DFT results

Boltzmann equation in r²SCAN run on lithium metagermanate (C2/c, No. 15) finished: share of the lattice thermal conductivity that is tunnelling between modes at 300 K by the Boltzmann equation in r2SCAN = 12.63 %, ratio of the best direction's lattice thermal conductivity to the worst's at 300 K by the Boltzmann equation in r2SCAN = 1.68, lattice thermal conductivity in its worst direction at 300 K by the Boltzmann equation in r2SCAN = 4.38 W/(m K), mean width of the phonons, as a share of their frequency, at 300 K by the Boltzmann equation in r2SCAN = 3.11 %, mean lattice thermal conductivity in r2SCAN at 300 K = 6.29 W/(m K)
r²SCAN run on Zr2Ge (111) (I4/mcm, No. 140) finished: surface energy = 2.03 J/m2
phonons alone in r²SCAN, at 300 K run on Zr4Al2S (I-42d, No. 122), spin-orbit: if heavy finished: phonon-limited resistivity at 300 K in r2SCAN, with any correction for spin-orbit coupling = 97.99 μΩ cm, mean free path of electrons at 300 K in r2SCAN, with any correction for spin-orbit coupling = 2.5 nm
r²SCAN+U run on double perovskite Tb2NiMnO6 finished: share of the positive part of the expansion at 300 K that modes with a negative Grüneisen parameter cancel, by r2SCAN+U = 0.00 %, mean linear thermal expansion at 300 K in the full quasi-harmonic approximation by r2SCAN+U = 7.7 10⁻⁶/K